DFT (r2SCAN) gives an In atom (bonded to 5 O; 3.61 Å from the defect) at an O vacancy (charge +2; the missing O was bonded to 1 In and 2 Ga; nearest metals In at 2.1 Å, Ga at 2.6 Å, Ga at 2.6 Å, In at 3.3 Å and Zn at 3.4 Å) in amorphous InGaZnO4 of low density (5.53 g/cm³) (remark: such values missed their lab check, which had only other elements; a learned potential made the glass; the sign means little, as η is near 1) a ¹¹⁵In NMR quadrupolar coupling parameter C_Q of 164 MHz and an EFG asymmetry parameter η of 0.97.